compound & case & functional & remark & Ir 4f7/2 binding energy (referenced to the Fermi level, calibrated to one measured line) [eV] & ΔBE(Ir 4f7/2) vs. the substrate peak [eV] & Ir 4f7/2 XPS shift due to initial-state effects, measured from the substrate's own peak [eV] & Ir 4f7/2 XPS shift due to final-state effects, measured from the substrate's own peak [eV] \\
\hline
clean Ir(111) surface & surface Ir atom (bonded to 9 Ir, and to Ta of the adsorbate; 0.1 Å above the adsorbate-free surface's top heavy atom; one of 2 alike) beside the adsorbed product of the step Ta(NMe2)5 → Ta(NMe2)4* + NMe2*, adsorbed at a surface density of 0.98 × 10¹⁴ per cm² & r2SCAN ΔSCF on r2SCAN+rVV10 geometries & its lab check passed, but had no case like this; the product may have lower forms & 60.28 & -0.53 & -0.64 & 0.11 \\